Simulation summary

| crystal | case | functional | shortest Mo–C bond length, q = +2 [Å] | off-center displacement of Mo (charge state +2) [Å] | shortest Mo–C bond length, q = +1 [Å] | off-center displacement of Mo (charge state +1) [Å] | shortest Mo–C bond length, q = -1 [Å] | off-center displacement of Mo (charge state -1) [Å] |
|---|---|---|---|---|---|---|---|---|
| cubic diamond (C) | substitutional molybdenum dopant (Mo<sub>C</sub>) | r²SCAN | 1.80 | 0.54 | 1.82 | 0.12 | 1.84 | 0.00 |